Calculated properties

Sc3LuC3 (space group Cc) was studied in r²SCAN+SOC, where its hole mass (harmonic mean over directions) equals 0.197 m_e. Within r2SCAN, the Ba4N2HBr (11-20) surface (space group R-3m) (8.0 Å film) is found to have an ionization energy of 2.26 eV. Within PET-OMAD-S (machine-learned potential), PdIr4Sc5 (space group P4/mmm) is found to have an energy of formation of -0.99 eV/atom. WNbSe2Te2 (space group Cm) was studied in HISS, where its density of states within about 0.4 eV of the Fermi level equals 0.424 states/eV per atom. Ba2MgSn2 (space group C2/m) was studied in PBEsol, where its volume equals 33.9 Å³/atom. ScZr2As (space group Cmcm) was studied in LDA, where its density of states within about 0.4 eV of the Fermi level equals 0.922 states/eV per atom. Within HSE06, Ir substituting for Sc in zircon-type ScVO4 (space group I41/amd) (1 in 6) (remark: doubtful: it includes the strain energy of another functional's geometry) is found to have a substitution energy of 10.03 eV. The (010) surface of Pd3As2 (space group Ibam) (5.1 Å film) was studied in PET-MAD-S 1.6 (machine-learned potential), where its surface energy equals 0.65 J/m2. In2PdIrBa (space group P4/nmm) was studied in vdW-DF2 (remark: doubtful: it includes the strain energy of another functional's geometry), where its energy of formation equals -0.44 eV/atom. Within HSEsol, the (110) surface of Zr4CN3 (space group P4/mmm) (9.2 Å film) (remark: doubtful: it includes the strain energy of another functional's geometry) is found to have a surface energy of 1.72 J/m2. Ni_Pd (10-fold site) in SnPdSc (space group P-62c) (1 in 12) was studied in r2SCAN, where its substitution energy equals 0.83 eV. Within r2SCAN, neutral v_S (site 8 of 10) in NbSn3TiS10 (space group P3m1) (45-atom cell) is found to have a density of states within about 0.4 eV of the Fermi level of 0.293 states/eV per atom. The (111) surface of Pd (space group Fm-3m) (8.9 Å film) was studied in LDA, where its calculated band gap equals 0.00 eV. Experimentally, bulk Pd (Fm-3m) has a band gap of 0 eV (a metal, no gap). Within HSE06, the (001) surface of Pd4P (space group I41/a) (11.1 Å film) (remark: doubtful: it includes the strain energy of another functional's geometry) is found to have a surface energy of 1.40 J/m2. Within HSE06, the TlCsTe (11-20) surface (space group P3m1) (12.4 Å film) is found to have a calculated band gap of 1.62 eV. the NiSbAs (0 1 0) surface (space group Pmn21) (9.8 Å film) was studied in PBEsol, where its surface energy equals 1.21 J/m2.